Computed values

- amorphous InGaZnO₄, In atom (bonded to 5 O; 3.91 Å from the defect) at interstitial H (charge -1; as a hydroxyl; nearest metals Zn at 2.2 Å, Ga at 2.2 Å, Ga at 2.6 Å, Zn at 2.8 Å and In at 3.1 Å): LAK on r2SCAN geometries (remark: such values missed their lab check, which had only other elements; a learned potential made the glass; metals trap two of the electrons, and in HSE06 such forms are almost never as stable as charge +1; includes a lasting rearrangement of the glass) ¹¹⁵In quadrupole coupling C_Q (eQV_zz/h) -193 MHz